Computed values

bare W(110) surface, one impact of a neutral 25 eV Kr atom, normal incidence, impact parameters 0.87 Å to top-layer W and 0.84 Å to W at depth 2.1 Å, slab at 0 K, depth measured from the topmost host atom, positive inward by r2SCAN molecular dynamics (remark: one trajectory, not a mean) -> rise in potential energy 202.5 fs into the simulation 8.02 eV, rise in potential energy 370.5 fs into the simulation 5.38 eV
freely suspended single-layer graphene, one impact of a neutral 50 eV Ar atom, angle to normal: 75°, impact parameters: 1.77 Å and 1.39 Å (two top-layer C atoms), slab temperature: 0 K, depth origin: topmost host atom, positive downward by r2SCAN molecular dynamics (remark: one trajectory, not a mean) -> rise in potential energy 154 fs into the simulation 1.99 eV
GaN (0001) bearing three F atoms for each four Ga atoms of the top layer, recoil ejection of F from the surface, outermost F atom with 1 F-Ga bond to the surface, 5.735 eV recoil along the outward surface normal, 1.05 nm² cell, 0 K, single trajectory by r2SCAN molecular dynamics -> rise in potential energy 7.38 fs into the simulation 1.39 eV, rise in potential energy 16.32 fs into the simulation 2.95 eV, rise in potential energy 25.64 fs into the simulation 3.86 eV, rise in potential energy 39.69 fs into the simulation 4.51 eV, rise in potential energy 56.3 fs into the simulation 4.86 eV
rearranged form of bare β-Si3N4(0001), one impact of a neutral 5 eV Cl atom, incident along the normal, on a line that passes 1.78 Å from N 0.8 Å below the top and 0.46 Å from Si 1.9 Å below the top, slab at 0 K, depths below the host's highest atom, negative above it by r2SCAN molecular dynamics (remark: the total energy wasn't well conserved; one trajectory, not a mean) -> rise in potential energy 80.2 fs into the simulation 1.01 eV, rise in potential energy 97.5 fs into the simulation -0.26 eV, rise in potential energy 115 fs into the simulation -0.62 eV, rise in potential energy 136.6 fs into the simulation -0.45 eV, rise in potential energy 189.9 fs into the simulation -0.05 eV, rise in potential energy 232 fs into the simulation 0.25 eV